Computed values

DFT-PBEsol run on In2GaAsSb2 [P3m1] finished: calculated ε(lowest unoccupied) − ε(highest occupied) = 0.000 eV
MS2 run on ordered Cd₀.₅Zn₀.₅O [P3m1], N_O (next to 3 Cd and 1 Zn), under -2.4% of biaxial strain in the (0001) plane (on the ordered crystal's own axes), 25% N finished: calculated ε(lowest unoccupied) − ε(highest occupied) = 0.000 eV
DFT-PBEsol run on ordered GeS₀.₅Se₀.₅ [R3m], neutral Hᵢ, 28-atom cell finished: calculated ε(lowest unoccupied) − ε(highest occupied) = 0.000 eV
DFT-PBEsol run on Sn₃SeTe₂ [P-3m1], neutral V_Sn (next to 6 Te), 24-atom cell finished: calculated ε(lowest unoccupied) − ε(highest occupied) = 0.000 eV
DFT-PBE run on ordered Sn₀.₂Si₀.₈C [R3m], Ga_Si (site 2 of 4), 1 in 12 finished: calculated ε(lowest unoccupied) − ε(highest occupied) = 0.000 eV
DFT-HSE06 run on ordered Bi₂S₁.₅Te₁.₅ [Cm], neutral Bi_S (site 3 of 3), 30-atom cell (remark: doubtful: a missing or small moment may come from starting with too little spin, or none) finished: calculated ε(lowest unoccupied) − ε(highest occupied) = 0.000 eV, M_tot per cell = 0.000 μB, maximum spin magnetic moment on a single atom = 0.000 μB
PBEsol+U run on chalcopyrite CuGaSe₂, neutral Ga_Cu, 32-atom cell finished: calculated ε(lowest unoccupied) − ε(highest occupied) = 0.000 eV
DFT (LDA) run on Bi2InSbTe6, neutral Bi vacancy (site 1 of 2) in a sheet, 20-atom cell finished: calculated ε(lowest unoccupied) − ε(highest occupied) = 0.000 eV